r2SCAN+D3(BJ) run on RbNa2LaI6 (space group R3, #146) (remark: doubtful) finished: hole mass (harmonic mean over directions) = 3.884 m_e
DFT (PBEsol) run on V3SnC2 (space group P63/mmc, #194) finished: volume = 11.6 Å³ per atom
vdW-DF-C09 run on TiRhCu (space group C2/c, #15) (remark: doubtful: it includes the strain energy of another functional's geometry) finished: energy of formation = -0.48 eV per atom
DFT-LDA run on Ba2HFI2 (space group P-4m2, #115), +1.6% uniaxial strain along [110], other dimensions held finished: energy relative to the unstrained cell = 1.344 meV/atom, uniaxial stress, positive in tension = 1.155 GPa
DFT (PBEsol) run on NbW3 (space group Immm, #71) finished: density of states within about 0.2 eV of the Fermi level = 0.379 states/eV per atom, mean Fermi velocity = 8.121 10⁵ m/s, shear modulus (Hill average) = 129.2 GPa, Young's modulus (Hill average) = 336.9 GPa, Drude plasma energy (mean over directions) = 7.150 eV, resistivity times mean free path, ρλ (mean over directions) = 9.301 10⁻¹⁶ Ω m²
r2SCAN meta-GGA run on Ca4GaSn (space group P4/mmm) finished: density of states within about 0.2 eV of the Fermi level = 0.974 states/eV per atom, Drude plasma energy (mean over directions) = 1.987 eV, Drude plasma energy (in the basal plane) = 2.351 eV, Drude plasma energy (along c) = 0.888 eV, resistivity times mean free path, ρλ (mean over directions) = 30.25 10⁻¹⁶ Ω m², resistivity times mean free path, ρλ (in the basal plane) = 23.17 10⁻¹⁶ Ω m²
MACE-MPA-0+D3(BJ) (machine-learned potential) run on AgNCO (space group Cmcm, #63), +0.8% biaxial strain in the (010) plane (remark: without LO-TO splitting) finished: top optical phonon = 2033 cm⁻¹
r2SCAN meta-GGA run on ZrPd2Au (space group I4/mmm, #139), at 10 GPa finished: volume = 15.9 Å³ per atom
MS-PBEl run on Y3AgAl3Si2 (space group P-62m) finished: computed band gap = 0.00 eV
PET-MAD-S 1.6+D3(BJ) (machine-learned potential) run on beta-cristobalite SiO2 (space group I-42d, #122), +4.5% biaxial strain in the (100) plane finished: energy relative to the unstrained cell = 21.52 meV/atom, mean in-plane stress, positive in tension = 4.878 GPa
MACE-MPA-0 (machine-learned potential) run on Hf4CB3 (space group P4/mmm, #123) finished: elastic constant C44 = 66.96 GPa, Poisson's ratio (Hill average) = 0.278, longitudinal speed of sound in a polycrystal = 5.402 km/s, transverse speed of sound in a polycrystal = 2.995 km/s, elastic Debye temperature = 413.1 K
HISS+SOC run on CdZrPbO5 (space group P-1, #2) finished: computed smallest direct gap = 3.600 eV
DFT-LDA run on TaNbPd2 (space group P4/mmm) (remark: without LO-TO splitting) finished: top optical phonon = 233 cm⁻¹
r2SCAN+D4 run on CuGa3As2Se2 (space group P-4m2, #115) finished: computed smallest direct gap = 0.357 eV
mBEEF run on CaGaPO (space group P3m1, #156) finished: computed band gap = 2.41 eV
MACE-MPA-0 (machine-learned potential) run on InAl4N3As2 (space group R3m, #160) (remark: without LO-TO splitting) finished: top optical phonon = 727 cm⁻¹
r2SCAN meta-GGA run on Nb4CN3 (space group Pm, #6) finished: lattice constant a = 5.350 Å, lattice constant b = 3.088 Å, lattice constant c = 6.050 Å, density = 7.391 g/cm³, mean distance to the nearest neighbour = 2.054 Å, β of the conventional cell = 106.9 °
HSE06 hybrid DFT run on In3C2 (space group R-3m) finished: computed band gap = 0.00 eV
SCAN+rVV10 run on SrAg2SnSi (space group I4mm, #107) finished: volume = 22.2 Å³ per atom
BEEF-vdW run on Pd2InCu3 (space group P4/mmm, #123), on the lattice of Pd2AgCu3 finished: density of states within about 0.2 eV of the Fermi level = 0.325 states/eV per atom
HSE06 hybrid DFT run on Pb2O3 (space group P21/c, #14), +1% uniaxial strain along [100] finished: computed smallest direct gap = 2.170 eV
r2SCAN meta-GGA run on LuAgSSe (space group R-3m, #166), +3% biaxial strain in the (11-20) plane finished: volume = 22.9 Å³ per atom
DFT (PBEsol) run on Cs2ZnSiTe4 (space group I-42m, #121) finished: hole mass (harmonic mean over directions) = 0.484 m_e, shear modulus (Hill average) = 9.24 GPa, Young's modulus (Hill average) = 23.82 GPa, elastic constant C11 = 30.16 GPa, elastic constant C12 = 12.14 GPa
HISS run on MgCuF4 (space group P21/c) finished: volume = 11.1 Å³ per atom